Calculated properties

rev-vdW-DF2 predicts that an ordered monolayer of the phosphonic acid C10H6F17O3P (R-PO(OH)2 → RPO3H* + H*, R = 1H,1H,2H,2H-perfluorodecyl, H* on a surface anion) on pristine (10-10) face of AlN (1-molecule cell, 3.24 molecules/nm²) (remark: protons moved, so the layer isn't quite the equation's product) has a N_gauche in the tails of 0 per cell, a mean molecule–substrate bond count of 2 per molecule and a mean bonding distance between oxygen in the molecule and aluminum in the surface of 1.75 Å.
r²SCAN gives an O atom (bonded to 2 Ga and 1 Zn; 3.02 Å from the defect) at an O vacancy holding one H (charge +1; as H on metal; the missing O was bonded to 1 Ga and 2 Zn; nearest metals Ga at 1.7 Å, Zn at 1.9 Å, Zn at 2.1 Å, Ga at 3.2 Å and Zn at 3.2 Å) in amorphous GaZnO_x (Ga/Zn = 1/5) (remark: not checked against measurements; a learned potential made the glass; without the cell's charged background, about 0.2 eV higher per unit of positive charge; with the core hole its sign may differ) an initial-state oxygen 1s core-electron binding energy minus its mean value in the film without defects of 0.35 eV and an initial-state O 1s core-level shift (CLS) from the same atom's binding energy in the pristine structure of 0.13 eV.
DD-PBE0 on HSE06 geometries predicts that O-site C next to Al-site Ca in alpha-Al2O3 [R-3c, #167] (charge 0, spin 1/2, about C1 symmetry, nucleus: Al with 5 O at 1.85 to 1.99 Å and 1 C at 2.14 Å, 2.14 Å from the atom with the most spin) (remark: this charge is never the stable one) has an e²qQ/h of ²⁷Al of -3.10 MHz and a Voronoi spin population of the atom of 0.047 electrons.
harmonic transition-state theory on RPBE//rev-vdW-DF2 gives RuCl2(CO)3_ads + Si(CH3)3_ads → RuCl(CO)3_ads + SiCl(CH3)3_ads over Ru(0001) (remark: a ligand is bound by another atom than usual; an earlier saddle may be higher) a lg(k_rev/s⁻¹) at 300 °C, site-normalised, unit coverages of -2.3.
r²SCAN+rVV10 gives the GaN(10-10)-supported Nb_4 cluster (bare support) (lowest total energy among the structures sampled, no cluster-surface reaction) (remark: this method missed its lab check; rests on an intact structure that is metastable against reacting with the surface; the flat form isn't level) an energy required to break up into separate 2- and 2-atom clusters on the surface of 2.01 eV.
BEEF-vdW on rescaled rev-vdW-DF2 geometries gives In in place of one N atom 2.4 Å below the N-terminated ε-TaN(10-11) surface (remark: the same calculation in rev-vdW-DF2 missed its lab check on pure metals; metastable, as a structure with a displaced host atom lies over 1 eV lower) an E_f(In_N), In reference InH3(g) − 3/2 H2, removed N to NH3(g) − 3/2 H2 of 7.67 eV.
r²SCAN gives polar orthorhombic (Pca21) Hf0.5Zr0.5O2 with Y on 6.25% of the cation sites and H on 3.12% of the anion sites (stress-free, one quasi-random Hf15Zr15Y2O62H2 cell, single domain, axis 1 the long one and 3 along the polarization as counted from fluorite) (remark: not checked against measurements) a piezoelectric coefficient e33 of -1.28 C/m², a piezoelectric coefficient e31 of -1.64 C/m², a piezoelectric coefficient e32 of -1.57 C/m², a piezoelectric coefficient e15 of -0.24 C/m² and a piezoelectric coefficient e24 of 0.63 C/m².
transition-state theory on rev-vdW-DF2 on r²SCAN+rVV10 geometries gives one N2 molecule in glassy As2Se3 (remark: not checked against measurements; a learned potential made the glass; uncertain by an order of magnitude or more; a real film may be far more permeable; in some cells one of the path's saddles is unconfirmed, so the barrier may be too low, or a lower path may be missing, or the top is approximate, as no saddle converged, or what the saddle joins is unconfirmed, or the barrier is only a lower bound for its path) a lg P at 25 °C (permeability P in mol/(m·s·Pa), dilute permeant, median over 5 cells) of -27.6, a lg P at 200 °C (permeability P in mol/(m·s·Pa), dilute permeant, median over 5 cells) of -22.7 and a lg P at 400 °C (permeability P in mol/(m·s·Pa), dilute permeant, median over 5 cells) of -20.2.
RPBE//rev-vdW-DF2 gives Al(CH3)2Cl adsorbed on Al-terminated Al3Ta(110) precovered with 7.2 Br per nm² (1.4 nm² cell) (remark: the same calculation in rev-vdW-DF2 missed its lab check on clean surfaces; the surface itself rearranges; the layer rearranges into a lower form than its reference; may include a further rebuilding of the surface) an E_ads (negative if bound) of 0.37 eV.
TASK gives interstitial O near the interface of amorphous HfO2 on amorphous InGaZn4O7 (1.0 Å into the amorphous InGaZn4O7 from interface 2, bonded to 2 O at charge +2, bonded to 2 Hf + 1 Zn at charge -2) (remark: one site in one model; includes a wider rearrangement of the stack; the defect moves or rebonds away from this site; not converged with the cell's size; its depth differs with its charge; the same calculation in HSE06 missed its lab check) an effective Hubbard correlation energy U of the defect at charge -1 of -0.89 eV.
r²SCAN predicts that interstitial C next to an Al monovacancy in AlAu [P21/m, #11] (vacant Al 2e position, closest neighbor Au 2.59 Å away, monoclinic angle β = 92°) (remark: may depend on the cell's size; only metastable, as the same atoms are lower as a pair) has an Ω_rel (supercell size: 240 sites) of 2.7 Å3, a nearest defect atom–Al distance of 1.96 Å, a C–vacancy-centre distance of 2.07 Å and a Q_Bader(C), defect atom of -1.96 e.
RPBE + harmonic transition-state theory on rescaled r²SCAN geometries and vibrations gives diffusion of interstitial B in VC [Fm-3m, #225] (p(B2H6) = p(H2) = 1 bar, assuming a dilute solution and no compound formation) (remark: not checked against measurements; run without spin, though r2SCAN would give the crystal moments) a log10 permeability in atoms/(m·s) at 100 °C of -22.8 and a log10 permeability in atoms/(m·s) at 400 °C of -0.3.
r²SCAN+rVV10 predicts that HfS2 [P-3m1] (1T polytype, in tension along [10-10], other stresses relaxed) (remark: this method missed its lab check; in r2SCAN+rVV10 an instability sets in before the peak) has a theoretical tensile strength, taken at the first true-stress peak of 18.1 GPa and a σ_ideal/E of 0.124.
r²SCAN gives a Ga atom (bonded to 4 O; 3.06 Å from the defect) at interstitial H (charge -1; as H on metal; nearest metals Zn at 1.6 Å, Ga at 1.7 Å, Ga at 3.0 Å, Ga at 3.1 Å and Ga at 3.6 Å) in amorphous GaZnO_x (Ga/Zn = 5/1) (remark: not checked against measurements; a learned potential made the glass; usually not the lowest form at this charge; without the cell's charged background, about 0.2 eV higher per unit of positive charge; with the core hole its sign may differ) an initial-state gallium 1s core-electron binding energy minus its mean value in the film without defects of 0.12 eV and an initial-state Ga 1s core-level shift (CLS) from the same atom's binding energy in the pristine structure of -0.09 eV.
r²SCAN + dilute-defect thermodynamics gives a Si monovacancy in MoSi2 [I4/mmm, #139] (remark: this method missed its lab check on diffusion in compounds; may not be converged with the cell's size) an effective formation energy at 300 °C in the stoichiometric crystal of 2.39 eV, an apparent defect formation energy at 300 °C, 0.2 at.% excess Mo of 0.62 eV and an apparent defect formation energy at 300 °C, 0.2 at.% excess Si of 3.59 eV.
HSE predicts that Zn on a lattice site next to interstitial Cr in diamond cubic Si (charge -1, spin 5/2, about C3v symmetry, nucleus: Si with 4 Si at 2.36 Å, 4.53 Å from the atom with the most spin, mean of 3 alike) (remark: the isotropic part lacks core polarization) has a Fermi-contact hyperfine coupling a for silicon-29 of -3.42 MHz and a ²⁹Si anisotropic hyperfine parameter b (with A∥ = a + 2b) of -0.18 MHz.
B3LYP-D4/C-PCM gives the second intermediate in the aqueous cleavage of the Si-N bond of Si(CH3)(NH2)2-NHSiH3 (a cluster model of SiCN) by HO2⁻ (keeping its O-O bond) (3 further explicit waters, etchant at 1 mol/L, associative path; at this point: adduct) a d(Si–N) for the bond to the leaving group of 2.111 Å, a new-bond length d(Si–O) of 1.813 Å and a bond angle between the newly attached and departing groups of 179 °.
r²SCAN gives a recoiling P atom in InP [F-43m] (bonded to 4 In, 144-atom cell at 0 K, kicked along [0.75 0.4 1], 54° from pointing at a bonded neighbour, on a line that passes 1.4 Å from the P atom 3.9 Å ahead, one trajectory after a recoil of 10.9 eV) (remark: not checked against measurements; may be off, as a trajectory didn't conserve energy well) a maximum potential energy along the trajectory relative to the perfect crystal of 8.90 eV.
r²SCAN+rVV10 gives the band of the skeletal bend at N bonded to two C and Hf (mixed with the skeletal bend at Hf bonded to two N and two O; one mode per cell) at the reacting site before the step (O)2Hf(NEtMe)2* + H2O → (O)2Hf(NEtMe)(OH)* + HNEtMe (earlier: Hf(NEtMe)4 binds at O-H and loses NEtMe as HNEtMe, then the grafted group loses NEtMe as HNEtMe to another O-H) on amorphous SiO2 with 4.1 OH per nm² (1.5 nm² cell) (remark: such values missed their lab check in r2SCAN+rVV10; one small patch, and a learned potential made the glass) a ν̃_harm of 427 cm-1 and a harmonic vibrational frequency upon H-to-D isotopic substitution of 382 cm-1.
LAK on r²SCAN geometries predicts that an O atom (bonded to 1 In, 2 Ga and 1 Zn; 2.58 Å from the defect) at interstitial H (charge +1; as a hydroxyl; nearest metals Zn at 2.4 Å, Ga at 2.4 Å, Zn at 2.6 Å, In at 2.7 Å and Ga at 2.8 Å) in amorphous phase of In-Ga-Zn-O with 1:1:4 cation stoichiometry (remark: such values missed their lab check; a learned potential made the glass; includes a lasting rearrangement of the glass) has an electric quadrupole coupling constant C_Q of the O-17 nucleus of -2.12 MHz.
HSE06 on r²SCAN+rVV10 geometries predicts that HfO2 with the monoclinic P21/c structure and dual cation substitution by Si (3.12%) and Sn (3.12%) (no applied stress, one SQS realization with cell contents Hf30SiSnO64) (remark: not checked against measurements) has an energy difference from the polar Pca2_1 phase, E − E(Pca2_1) of -65.8 meV per formula unit.
RPBE predicts that platinum solute at the Σ11[1-10](113) symmetrical tilt grain boundary in face-centered cubic copper (0.85 nm² per solute atom) (remark: the same calculation in r2SCAN missed its lab check) has a ΔE_seg for the most stable segregation site, bulk Cu substitutional reference (negative = attractive) of -0.09 eV.
HSE gives Ti-site Os in rutile TiO2 [P42/mnm, #136] (charge +2, spin 1, about C2h symmetry, nucleus: Os with 6 O at 1.87 to 1.95 Å, part of the defect and with the most spin) (remark: transition-metal guests' couplings missed their lab check; much of the isotropic part may be the PAW potential's error; the PAW potential made test molecules' isotropic parts too large; the orbital term is left out, and may be large; the isotropic part lacks core polarization; in a test radical the isotropic part was over 25% off the all-electron value) a ¹⁸⁹Os isotropic hyperfine coupling constant of -320 MHz.
harmonic transition-state theory on r²SCAN+rVV10//rev-vdW-DF2 predicts that the reaction Al(CH3)3* + ZrCl4* → Al(CH3)3Cl* + ZrCl3* on Al-terminated D023-ZrAl3(110) (remark: the same calculation in rev-vdW-DF2 missed its lab check on barriers) has a lg(kf/s⁻¹) at 200 °C, site-normalised, unit coverages of -6.6, a lg(kf/s⁻¹) at 300 °C, site-normalised, unit coverages of -3.0, a lg(kf/s⁻¹) at 400 °C, site-normalised, unit coverages of -0.5 and a lg(k_rev/s⁻¹) at 300 °C, site-normalised, unit coverages of 7.3.
HSE gives Se-site P in Zn4SeS3 [P-43m, #215] (chemically ordered alloy) (remark: not checked against measurements) a ZPL position for electron capture by a center of charge 0 of 2.34 eV, a structural relaxation energy after a defect of charge 0 captures an electron of 0.45 eV, an average phonon energy for electron capture in charge state 0 of 28 meV, a S (Huang–Rhys, lower bound) for e⁻ capture at q = 0 of 15.7, a classical barrier for nonradiative electron capture in the 0 charge state of 2.02 eV and an Eem (radiative e⁻ capture, initial charge 0) of 1.90 eV.
RPBE//rev-vdW-DF2 gives SiH4(ads) → SiH3(ads) + H(ads) on Mo(321) at a Cl precoverage of 7.2 nm⁻² (simulation cell of 1.11 nm² in the surface plane) (remark: an adsorbed state may be short-lived; it may split as it lands; the reactant is unbound in this method, so this means little) a forward barrier Ea,fwd, referenced to the adsorbed reactant of 0.02 eV.
r²SCAN predicts that IrSi [Pnma, #62] (MnP prototype, b < a < c setting, pure shear stress on (101) along [010], other strains free to relax) has a volume strain εV under 1.4% applied shear strain of 0.0 %, a volume strain εV under 3.5% applied shear strain of 0.1 %, a volume strain εV under 7% applied shear strain of 0.3 %, a volume strain εV under 10.5% applied shear strain of 0.8 % and a volume strain εV under 14% applied shear strain of 1.5 %.
r²SCAN ΔSCF on HSE06 geometries predicts that a Si atom (bonded to 3 O at 1.60 to 1.75 Å and 1 Hf at 2.96 Å; 1.3 Å from the defect's centre; 0.2 Å into the amorphous SiO2 from the interface) at an O vacancy (charge 0; 0.4 Å into the orthorhombic Hf0.5Zr0.5O2 from the interface) in a stack of orthorhombic Hf0.5Zr0.5O2(100) film on an amorphous SiO2 substrate (remark: atoms' shifts narrowly missed their lab check; one small model of the interface; the alloy is an ordered stand-in; the frozen core made Si's shifts 12% too large in test molecules) has a Si 2p chemical shift from the average binding energy in the bulk-like region of the amorphous SiO2 in the absence of the defect of -1.39 eV.
HSE gives Zr-site Ru in monoclinic ZrO2 [P21/c, #14] (charge +1, spin 3/2, about C1 symmetry, nucleus: O with 1 Ru at 1.87 Å and 2 Zr at 2.15 to 2.23 Å, 1.87 Å from the atom with the most spin) a ¹⁷O A-tensor eigenvalue of smallest magnitude of 7.03 MHz, a ¹⁷O HFC principal value Aii (second largest in magnitude) of -10.2 MHz, a largest-magnitude principal value of the ¹⁷O hyperfine tensor of -15.3 MHz and a core-polarization contribution to the ¹⁷O isotropic hyperfine coupling constant of 9.00 MHz.
HSE06-D3(BJ)//r²SCAN+rVV10 predicts that the reaction Hf* + 4 F* + 4 Ga(NMe2)3(g) → Hf vacancy + Hf(NMe2)4(g) + 4 GaF(NMe2)2(g) at a top Hf atom (originally bonded to 6 F) on HfF4 in the amorphous phase (lateral cell area of 1.39 nm²) (remark: r2SCAN+rVV10 missed its lab check on which materials etch; one site of one small amorphous model) has an overall reaction energy, normalized per atom removed of 4.50 eV.
collision-limit rate theory on r²SCAN-D4//ωB97X-D3(BJ) predicts that the gas-phase reaction of IrCl(CO)3 with HN(CH3)2 to form Ir(N(CH3)2)(CO)3 by proton transfer and HCl elimination (remark: the same calculation in ωB97M-V missed its lab check on rates; no saddle was found, and the real rate may be far lower) has a log10 of an upper bound on the high-pressure-limit rate coefficient in cm³ molecule⁻¹ s⁻¹ at 100 °C of -21.6, a log10 of an upper bound on the high-pressure-limit rate coefficient in cm³ molecule⁻¹ s⁻¹ at 200 °C of -19.3, a log10 of an upper bound on the high-pressure-limit rate coefficient in cm³ molecule⁻¹ s⁻¹ at 300 °C of -17.8 and a log10 of an upper bound on the high-pressure-limit rate coefficient in cm³ molecule⁻¹ s⁻¹ at 400 °C of -16.7.
r²SCAN+rVV10 gives the reaction NH2* + MeOH → OMe* + NH3 (surface group's replacement) on amorphous Si2N2O with 1.7 NH2, 3.4 OH and 3.4 NH per nm² (1.18 nm² cell) (remark: not checked against measurements; its edge-sharing tetrahedra may be unusually reactive; one patch of a glass that a learned potential made) an E(separated products) − E(separated reactants) of -0.38 eV, a reaction energy ΔE from non-interacting reactants to adsorbed products, desorption not included of -0.72 eV and a desorption energy of the gaseous byproduct of 0.34 eV.